Calculated properties

AgHg₂BSe₄ (space group I4̄, no. 82) by HSE06 => E_f -0.2 eV per atom
GeBrF₃ (space group Cmc2₁, no. 36), (100) face by r²SCAN+rVV10 => surface energy σ 0.1 J/m^2
Ag₂CdSiS₄ (space group I4̄2m, no. 121) by HSE06 with spin-orbit coupling => signed inversion gap at the HSE06 level (positive if normal, negative if inverted) 2.23 eV, SOC-included electronic gap at the HSE06 level 2.10 eV, topological gap (HSE06) 0.00 eV
TbMn₂Ge₂ (space group I4/mmm, no. 139) by r2SCAN (remark: 4f moments left out) => maximum atomic magnetic moment μ_max 3.53 μ_B, spontaneous magnetization 0.00 T, magnitude of the spin polarization at the Fermi level 0.00 %, FM stabilisation energy against the most favourable competing order -59 meV per magnetic atom [experimental value: ordered moment = 7.8 μB (for Tb)]
CsTlO2 (space group P63/mmc) by r2SCAN => volume per atom 18 Å3/atom
SrZrSi₂O₇ (space group P2₁/c, no. 14) by HSE06 => calculated lowest direct bandgap 6.77 eV
MgZn4Te5 (space group P3m1) by AMSET without the carriers' screening of phonons (r²SCAN's bands fitted to HSE06's, with spin-orbit coupling) => POP share of the total electron scattering rate at 600 K (pure crystal) 94 %, ratio of the maximum n-type power factor along the best axis to the worst-axis power factor at the same carrier concentration (AMSET, 600 K) 32.1, maximum n-type power factor along the best axis at 600 K (AMSET) 9.2 μW/(cm K²), AMSET n-type conductivity at 600 K for n = 10¹⁹ cm⁻³ 182 S/cm, electron mobility at n = 10¹⁹ cm⁻³ and 600 K (AMSET) 114 cm²/(V s)
orthorhombic Mo₂NiB₂ by r2SCAN => λ⟨ω²⟩ (r2SCAN, with any SOC correction) 357 meV², logarithmically averaged phonon energy ħω_log 30.0 meV
MgCdBr4 (space group R-3m) by G₀W₀@r²SCAN => onset of fast impact ionization (II) by conduction electrons in one-shot GW 10.05 eV, calculated G0W0 band gap used for the impact ionization rates 5.40 eV, G0W0 onset of fast hole-initiated impact ionisation 13.7 eV, G_0W_0 lifetime τe at E − E_CBM = 15 eV 1.16 fs
Mn₃Pd₇ (space group C2/m, no. 12), (010) face by r2SCAN => surface energy σ 1.7 J/m^2
S (space group R3̄, no. 148) by a fit to the RPA's screening (on r²SCAN's bands) => range-separation parameter of the model dielectric function 1.27 Å⁻¹
K₂BaBi₃O₉ (space group P3̄m1, no. 164) by r²SCAN+rVV10 => volume per atom 15 Å3/atom
BeGeAs₂ (space group I4̄2d, no. 122) by Boltzmann equation in r²SCAN+rVV10 => off-diagonal share of the lattice thermal conductivity at 300 K from r2SCAN Boltzmann transport 0.29 %, κL anisotropy (max/min) at 300 K from the r²SCAN phonon BTE 1.04, minimum over directions of the lattice thermal conductivity κl at 300 K from r2SCAN Boltzmann transport 45.80 W/m·K, ⟨Γ/ω⟩ (phonon BTE, r2SCAN, 300 K) 0.25 %, isotropic average of the lattice thermal conductivity tensor at 300 K (Boltzmann transport, r2SCAN meta-GGA) 47.05 W/m·K, direction-averaged lattice thermal conductivity κL for 20 nm grains at 300 K from dispersion-corrected r2SCAN 5.763 W/m·K
Y₃HfN₄ (space group Cmmm, no. 65) by Eliashberg theory (on r²SCAN's linear response, with PBEsol's spin-orbit correction) => λ⟨ω²⟩ (r2SCAN, with any SOC correction) 623 meV², logarithmically averaged phonon energy ħω_log 35.2 meV
Y₂B₄C (space group Pbam, no. 55) by r2SCAN => compression modulus 165 GPa
zinc-blende ZnS (space group F4̄3m, no. 216) by HSE06 => calculated band-gap energy 3.4 eV [experimental value: band gap = 3.66 eV (zincblende, 300 K)]